Within LDA, the (001) surface plane of AgSr₂O₄ [I4/mmm, #139] (12.5 Å film) (remark: doubtful) is found to have a DOS within ~0.2 eV of EF of 0.182 states/eV per atom. The (001) surface plane of ordered W₀.₅Mo₀.₅ [Imma, #74] (18.0 Å film) was studied in PBEsol, where its DOS within ~0.2 eV of EF equals 0.642 states/eV per atom. PtIrGeSi [P2₁/m, #11] was studied in LDA, where its DOS within ~0.2 eV of EF equals 0.157 states/eV per atom. Within PBE, the (112̄0) surface plane of hexagonal close-packed Pt (4.1 Å film) is found to have a DOS within ~0.2 eV of EF of 2.424 states/eV per atom. Within rev-vdW-DF2, the (100) surface plane of Cu₂Pt [I4/mmm, #139] (5.5 Å film) is found to have a DOS within ~0.2 eV of EF of 0.733 states/eV per atom. A sheet of 1T-FeCl2 [P-3m1] (1 layer) was studied in rev-vdW-DF2, where its DOS within ~0.2 eV of EF equals 0.803 states/eV per atom, its degree of spin polarisation around EF equals -100 % and its maximum local spin moment equals 3.499 μ_B. The (112̄0) surface plane of AlCuNi [P3m1, #156] (5.3 Å film) was studied in PBE, where its DOS within ~0.2 eV of EF equals 0.539 states/eV per atom. The (001) surface plane of MnP-type PtGe [Pnma, #62] (6.2 Å film) was studied in SCAN (remark: doubtful), where its DOS within ~0.2 eV of EF equals 0.462 states/eV per atom. Within PBEsol, the (110) surface plane of Al₄CoRh₂Ru [P4mm, #99] (6.2 Å film) is found to have a DOS within ~0.2 eV of EF of 0.711 states/eV per atom. GaAgAuCo [P4mm, #99] was studied in PBEsol (remark: doubtful), where its DOS within ~0.2 eV of EF equals 0.518 states/eV per atom. Within PW91, Pb4C3Ge [P3m1] is found to have a DOS within ~0.2 eV of EF of 0.291 states/eV per atom. SnNiCu₂ [Cmcm, #63] was studied in r2SCAN, where its DOS within ~0.2 eV of EF equals 0.441 states/eV per atom. The (111) surface plane of RuGe₂ [Fm3̄m, #225] (16.9 Å film) was studied in LDA, where its DOS within ~0.2 eV of EF equals 0.722 states/eV per atom. MoCo2B4 [Immm] was studied in PBE, where its DOS within ~0.2 eV of EF equals 0.277 states/eV per atom. The (110) surface of B2 FeRh [Pm-3m] (6.3 Å film) was studied in r2SCAN, where its DOS within ~0.2 eV of EF equals 0.546 states/eV per atom, its degree of spin polarisation around EF equals -67.71 % and its maximum local spin moment equals 3.404 μ_B. Within PW91, the (311) surface plane of Rh (17.1 Å film) is found to have a DOS within ~0.2 eV of EF of 1.462 states/eV per atom.